Calculated properties

monoclinic zirconium(IV) oxide (P21/c), pair made of a missing oxygen atom and tantalum on the zirconium site, charge 0, spin 1/2, on the O site with 4 Zr at a mean 2.21 Å, about C1 symmetry, nucleus: Zr with 7 O at 2.05 to 2.27 Å, 3.42 Å from the atom with the most spin; r²SCAN on HSE06 geometries (remark: hardly checked against measurements for such a metal; the isotropic part lacks core polarization; in a test radical the isotropic part was over 25% off the all-electron value); anisotropic component (A∥ − A_iso)/2 of the ⁹¹Zr hyperfine tensor: 0.39 MHz
ordered Hf0.5Zr0.5O2 (Pc), pair made of an oxygen interstitial and tungsten on the hafnium site, polar orthorhombic phase, Hf and Zr in alternate (001) planes, charge -1, spin 1/2, about C1 symmetry, nucleus: Zr with 7 O at 2.05 to 2.28 Å, 3.48 Å from the atom with the most spin; PBEsol on HSE06 geometries (remark: hardly checked against measurements for such a metal; the isotropic part lacks core polarization); anisotropic component (A∥ − A_iso)/2 of the ⁹¹Zr hyperfine tensor: -1.11 MHz
zircon-type ZrSiO4, fluorine on the oxygen site, charge 0, spin 1/2, about Cs symmetry, nucleus: Zr with 8 O at 2.12 to 2.31 Å, 3.63 Å from the atom with the most spin; HSE06 (remark: hardly checked against measurements for such a metal; this charge is never the stable one; the orbital term is left out, and may be large; the isotropic part lacks core polarization); anisotropic component (A∥ − A_iso)/2 of the ⁹¹Zr hyperfine tensor: -0.72 MHz